First-principles data

| Formula | Space group | System | Functional | Voronoi spin population of the atom [electrons] |
|---|---|---|---|---|
| monoclinic HfO2 | P21/c | S on O's site next to Ti on Hf's site, charge -2, spin 1, on the O site with 3 Hf at a mean 2.08 Å, about C1 symmetry, nucleus: O with 3 Hf at 2.10 to 2.19 Å and 1 Ti at 2.28 Å, 2.28 Å from the atom with the most spin | r2SCAN on HSE06 geometries | 0.028 |
| 4H-SiC | - | Mg-Ti pair (Mg_Si–Ti_Si), 4H polytype, charge -1, spin 1/2, on the quasi-cubic site of Si and the quasi-cubic site of Si, about C1 symmetry, nucleus: Si with 4 C at 1.85 to 1.89 Å, 1.85 Å from the atom with the most spin, mean of 2 alike | r2SCAN on HSE06 geometries | 0.002 |